PBEsol run on In2NiAg3 in Pm finished: unit cell dimension a = 3.123 Å, b-axis lattice constant = 4.556 Å, cell length c = 7.331 Å, volumetric mass density = 9.976 g/cm^3, avg. NN distance r_NN = 2.778 Å, average nearest-neighbor distance around Ni (CN = 12) = 2.858 Å
r2SCAN run on Sn4ZrY in F-43m finished: average DOS within approximately ±0.2 eV of the Fermi level = 1.021 states/eV per atom
PBEsol run on fcc Ca in Fm-3m, +1.5% uniaxial strain along [111] finished: intrinsic resistivity at 300 K = 10 μΩ·cm; vs experimental value: unstrained Ca (Fm-3m): resistivity = 3.42 μΩ cm (under normal conditions)
r2SCAN+D3(BJ) run on 3R-TaS2 in R3m, -1% biaxial strain in the (0001) plane finished: average DOS within approximately ±0.2 eV of the Fermi level = 0.726 states/eV per atom, avg. Fermi velocity v_F = 2.774 10⁵ m/s, strain energy per atom = 3.479 meV atom⁻¹, average in-plane stress (σ_xx + σ_yy)/2 (tensile > 0) = -2.930 GPa
AM05 run on PtCaSi2 in P6_3/mmc (remark: doubtful: the average over energy may be far from the value at the Fermi level itself, and can even change the other way) finished: average DOS within approximately ±0.2 eV of the Fermi level = 0.363 states/eV per atom
r2SCAN run on Mo5Y in P4/mmm, in the ScMo5 lattice finished: intrinsic resistivity at 300 K = 13 μΩ·cm
WC run on SrCaAuSb in I-4m2 finished: average volume per atom = 27 Å³ per atom
mBEEF run on Rb2H2Te in C2/c, -0.8% biaxial strain parallel to (100) finished: average volume per atom = 32 Å³ per atom
HSE06 run on Ti4IrZn3 in P4/mmm finished: average volume per atom = 15 Å³ per atom
PBEsol run on PtCuAl2 in Cmme finished: compression modulus = 167 GPa
PET-OMat-S (machine-learned potential) run on Al2Ga3N5 in Imm2 finished: mean phonon thermal conductivity κ_ph at a temperature of 300 K = 80.12 W m⁻¹ K⁻¹, isotropic average of the lattice thermal conductivity tensor at 300 K in the absence of isotopic disorder = 85.90 W m⁻¹ K⁻¹; vs experimental value: Al0.4Ga0.6N (alloy, P63mc): thermal conductivity = 25 W/(m K) (300 K, 0.7 um thick HVPE film on sapphire, 3-omega)
r2SCAN-L run on SnScN in P-6m2 finished: average DOS within approximately ±0.2 eV of the Fermi level = 0.281 states/eV per atom
r2SCAN run on ZnMg4S4Te in Imm2 (remark: without LO-TO splitting) finished: highest optical phonon frequency at Γ = 386 cm⁻¹
r2SCAN run on AuSrBaAs in F-43m (remark: without LO-TO splitting) finished: highest optical phonon frequency at Γ = 109 cm⁻¹
r2SCAN run on In3S in R-3m, on the lattice of In3Se finished: avg. NN distance r_NN = 2.941 Å, mean distance between the sulfur site and the 6 closest atoms = 2.865 Å
PBEsol+DMFT run on VZr2C3 in P4/mmm, in the Ta2VC3 lattice finished: largest paramagnetic-state d-shell local moment at long times = 0.147 Bohr magnetons, largest instantaneous d-shell magnetic moment = 1.732 Bohr magnetons, quasiparticle mass enhancement = 1.123
r2SCAN run on Sn4SSe2Te in P4/mmm finished: calculated E_gap = 0.0 eV
PBEsol run on MAX-phase GaV2C, -1.5% biaxial strain parallel to (0001) finished: lowest optical phonon frequency at Γ (imaginary shown as negative) = 98.83 cm⁻¹
HSE06 run on AgSc3Lu2Se8 in R3m (remark: without LO-TO splitting) finished: highest optical phonon frequency at Γ = 284 cm⁻¹
SG4 run on CaSrNCl in P-3m1 finished: average volume per atom = 21 Å³ per atom
TASK run on B1 GaN finished: calculated minimum direct band gap = 3.852 eV; vs experimental value: GaN (wurtzite, P63mc): band gap = 3.39 eV (298 K)
PBEsol run on Mg6SiO8 in Fm-3m finished: static k value = 9
HSE06 run on MoWNb2 in P4mm finished: average volume per atom = 17 Å³ per atom
PBEsol run on InAl3Ca2O8 in Pm finished: transverse sound velocity v_t of the polycrystalline aggregate = 4.124 km s⁻¹, θ_D from elastic constants = 611.6 K